PBEsol gives KPd4CdB2 [I-42m, #121] a formation energy of -0.07 eV/atom.
r2SCAN+rVV10 gives TlBa6TiRu4O18 [P-3m1, #164] (face: (0 0 1)) a mean surface energy of the equilibrium shape of 0.51 J/m², a share of the equilibrium shape on its main form of face of 64 %, a flatness of the equilibrium shape of 3.6, an elongation of the equilibrium shape of 1, a sphericity of the equilibrium shape of 0.68 and a formation energy of a 5 nm particle of -2.203 eV per atom.
r2SCAN predicts that the (102) surface of CuZn2AlS4 [I-42m] has a surface energy of 0.64 J/m2.
r2SCAN+rVV10 predicts that BaTa18Mo16As4 [P4/mmm] has a bulk modulus of 172 GPa.
r2SCAN predicts that ScNbCo2Si2 [Pmn21, #31] (remark: the magnetic order is undecided) has a net magnetic moment of 0.25 μB/atom.
r2SCAN+rVV10 gives Bi2MgTe4 [Fd-3m, #227] a density of 6.26 g/cm³, an energy above competing phases of 63 meV/atom and a cohesive energy of 2.84 eV/atom.
r2SCAN predicts that CdAsP [I212121, #24] has a density of 5.07 g/cm³, an energy above competing phases of 30 meV/atom and a cohesive energy of 2.59 eV/atom.
r2SCAN predicts that Sc2MgZrAs4 [I4/mmm, #139] has a density of 5.07 g/cm³, an energy above competing phases of 33 meV/atom, a cohesive energy of 4.64 eV/atom and a states at Fermi level of 0.12 per eV per atom.
r2SCAN+rVV10 predicts that SnTaS3 [P1] has a volume of 22.2 Å³/atom.
r2SCAN gives HfTi7N8 [Fm-3m, #225] a volume of 9.8 Å³/atom.
r2SCAN gives Cu2PdO4 [C2/m, #12] a shear modulus of 43 GPa and a Young's modulus of 114 GPa.
r2SCAN predicts that the (011) surface of Na7Be8MnSiO4(AsO4)7 [P1] has a surface energy of 0.74 J/m2.
r2SCAN+rVV10, averaged at 300 K predicts that GaAsO4 (gallium(III) arsenate) [P21/c, #14] has a mean hole mass of 3.36 mₑ.
vdW-DF3-opt2 predicts that Pb2OIF [Cmme, #67] has a formation energy of -1.50 eV/atom.
r2SCAN predicts that Li2SrOsSi [P4/nmm] has a calculated band gap of 0.00 eV.
HSEsol predicts that Mg27Cd8SnTe36 [Pm, #6] has a calculated band gap with spin-orbit coupling of 2.31 eV, a density of 4.34 g/cm³ and an energy above competing phases of 20 meV/atom.
r2SCAN gives the (010) surface of Ba15GdMnSc15O40 [P1] a surface energy of 0.98 J/m2.
HSE06 predicts that Na2CaSiO4 (sodium calcium orthosilicate) [P213, #198] has a calculated least direct gap of 5.14 eV.
r2SCAN gives LiY8Cu3P4O8 [P-3m1, #164] a shear modulus of 66 GPa and a Young's modulus of 169 GPa.
r2SCAN+rVV10 predicts that a (101)-oriented MgAl2Te4 surface [I-4, #82] (remark: may be polar) has a surface energy of 0.52 J/m2.
HSE06 gives MgSi2B12 [Imma, #74] a calculated band gap of 1.19 eV.
PBEsol gives Zr5As3O [P63/mcm] a net magnetic moment of 0.00 μB/atom.
G₀W₀@r2SCAN gives BiMgSbO6 [P-421m, #113] a calculated band gap by G0W0 of 2.03 eV.
r2SCAN+U+rVV10 predicts that a (001)-oriented NaNi2AlO6 surface [C2/m, #12] (nonmagnetic calculation) has an ionization energy of 5.04 eV.